According to HSE06-D3//r2SCAN+rVV10, SiI4 adsorbed on fluorinated α-Al2O3(0001), with 15.3 bridging F per nm² (coverage 0.73 per nm², intact) (remark: not checked against measurements) has an adsorption energy (negative if bound) of -0.72 eV.
At the RPBE-D3//r2SCAN+rVV10 level, VCp2 adsorbed on α-cristobalite SiO2(101) with 4.9 single silanols per nm² (0.61 intact molecules per nm²) (remark: the same calculation in r2SCAN+rVV10 missed its lab check) shows an adsorption energy (negative if bound) of -0.63 eV.
At the optB88-vdW//rev-vdW-DF2 level, cymene adsorbed on Ru(10-15) (cymene: p-cymene) (remark: the same calculation in rev-vdW-DF2 missed its lab check) shows an adsorption energy E_ads (negative = bound) of -2.76 eV and a formation energy relative to CH4(g) and H2(g) of 5.78 eV.
According to rev-vdW-DF2//r2SCAN+rVV10, Hf(NEtMe)4 adsorbed on Si(110), with one H on each top Si atom (0.60 intact molecules per nm²) (remark: not checked against measurements) has an adsorption energy (negative if bound) of -0.68 eV.
At the r2SCAN+rVV10//rev-vdW-DF2 level, MoO2I on Mo(110) with 8.9 preadsorbed C atoms per nm² (lateral cell area: 1.12 nm²) (remark: the same calculation in rev-vdW-DF2 missed its lab check on clean surfaces; the surface itself rearranges; the layer rearranges into a higher form than its reference, and a lower one may exist; the layer has a lower arrangement that the search missed; may include a further rebuilding of the surface) shows an adsorption energy E_ads (negative = bound) of -6.39 eV.
At the rev-vdW-DF2 level, NH3 on Ir(111) with 7.8 preadsorbed F atoms per nm² (lateral cell area: 1.03 nm²) (remark: this method missed its lab check on clean surfaces) shows an adsorption energy E_ads (negative = bound) of -2.72 eV and a shift in adsorption energy vs. the clean surface (positive if weaker) of -1.42 eV.
According to RPBE, atomic Cl adsorbed on bare Ni(100) (coverage 1.04 per nm²) (remark: the same calculation in r2SCAN+rVV10 missed its lab check) has an adsorption energy (negative if bound) of -3.35 eV and an adsorption energy per half Cl2 molecule consumed, free Cl2 as reference of -2.06 eV.
At the RPBE-D3//r2SCAN+rVV10 level, O2 on amorphous HfO2 bearing 6.7 nm⁻² F (0.84 intact molecules per nm²) (remark: not checked against measurements; one small patch, and a learned potential made the glass; the surface is metastable, as it has a lower form) shows an adsorption energy (negative if bound) of -0.15 eV.
At the r2SCAN+rVV10//rev-vdW-DF2 level, HN(CH3)2 adsorbed on the Al/Ni-terminated NiAl(110) surface (remark: the same calculation in rev-vdW-DF2 missed its lab check) shows an adsorption energy E_ads (negative = bound) of -1.22 eV and a ΔE_form with CH4, NH3 and H2 gases as the energy reference of 0.90 eV.
According to r2SCAN+rVV10, thiophene adsorbed on TiN(111), with a full layer of O in the places of the next N (1.08 intact molecules per nm²) (remark: not checked against measurements; an idealized termination) has an adsorption energy (negative if bound) of -0.48 eV.
At the r2SCAN+rVV10 level, BMe3 adsorbed on β-Si3N4(0001) with 6.0 NH2 and 6.0 NH per nm² (0.67 intact molecules per nm²) (remark: not checked against measurements) shows an adsorption energy (negative if bound) of -0.86 eV.
At the optB88-vdW//rev-vdW-DF2 level, AlHF2 adsorbed on Al/Rh-terminated RhAl(110) (remark: the same calculation in rev-vdW-DF2 missed its lab check) shows an adsorption energy E_ads (negative = bound) of -2.56 eV and a formation energy (reference species: Al(s), HF(g), H2(g)) of -5.06 eV.